DFT results

crystal & symmetry & case & theory & remark & result & observed \\
\hline
NaCl-type AgCl & - & +2% biaxial strain in the (001) plane & DFT-LDA & - & density 6.075 g/cm^3; average nearest-neighbor distance ⟨d$_{NN}$⟩ 2.623 Å; shortest Ag nearest-neighbour distance 2.623 Å; distance from Ag to its farthest first-shell neighbor 2.733 Å; ε$_⊥$ (normal to the (001) plane) -2.117 % & unstrained AgCl (rock salt, Fm-3m): density = 5.589 g/cm³ (293 K, X-ray) \\
BaSnO2S & P4/mmm & - & CHGNet 0.3.0 (machine-learned potential) & - & bulk modulus B 104 GPa & - \\
CsKI2 & R-3m & at 2 GPa & DFT (PBEsol) & - & atomic volume 43.1 Å3/atom & - \\
monoclinic ordered In$_{0.75}$Al$_{0.25}$As & Cm & +2.25% shear strain between [001] and [010] & DFT-LDA & - & average nearest-neighbor distance ⟨d$_{NN}$⟩ 2.516 Å; shortest As nearest-neighbour distance 2.436 Å; distance from As to its farthest first-shell neighbor 2.628 Å & - \\
ordered W$_{0.5}$Mo$_{0.5}$S$_2$ & - & atomically thin sheet, +0.75% biaxial strain in its plane & WC & - & computed E$_g$ 1.54 eV & - \\
ZrSn3C4 & P-43m & +1.5% uniaxial strain along [001] & DFT (r2SCAN) & - & static dielectric constant κ 15.2 & - \\
TiSn2S6 & P-3m1 & +1.6% biaxial strain in the (0001) plane & PBE+D3(BJ) & doubtful & average electron effective mass 1.06 m₀ & - \\
orthorhombic Fe$_2$OF$_3$ & Cmcm & +0.5% biaxial strain in the (001) plane & DFT (PBE) & not the ground state & lattice parameter along the a axis 7.109 Å; lattice parameter b 6.672 Å; unit cell dimension c 6.146 Å; density 4.208 g/cm^3; average nearest-neighbor distance ⟨d$_{NN}$⟩ 2.006 Å; shortest Fe nearest-neighbour distance 1.902 Å & - \\
cubic ZrV$_2$ & Fd-3m & on the lattice of ZrMn2 & DFT (PBEsol) & - & average nearest-neighbor distance ⟨d$_{NN}$⟩ 2.590 Å; mean V-site bond distance (CN = 6) 2.449 Å & - \\
MnP-type NiSi & Pnma & +2.25% shear strain between [100] and [001] & DFT (PBE) & - & average nearest-neighbor distance ⟨d$_{NN}$⟩ 2.288 Å; shortest Ni nearest-neighbour distance 2.268 Å; distance from Ni to its farthest first-shell neighbor 2.715 Å & - \\
orthorhombic Cs$_2$SnBr$_3$I$_3$ & Fmm2 & - & DFT-LDA & - & computed E$_g$ 0.00 eV & Cs2SnBr3I3 (cubic, Fm-3m): band gap = 1.43 eV \\
hexagonal ordered Cd$_{0.5}$Zn$_{0.5}$S & P-6m2 & - & rev-vdW-DF2 & - & atomic volume 26.1 Å3/atom & - \\